[r2SCAN] Li2AuGa intermetallic (F-43m): Ep,mid/Ep,max of the three principal plasma energies = 1
[r2SCAN] MgSiS4 (C2/m): net spin moment = 0.0 μB/atom
[r2SCAN] LiNbRhAl (F-43m): εs = 39
[r²SCAN, for one domain at 0 K] samarium niobium oxide (Sm3NbO7) (Ama2): magnitude of d33 along [001] = 36.0 pC/N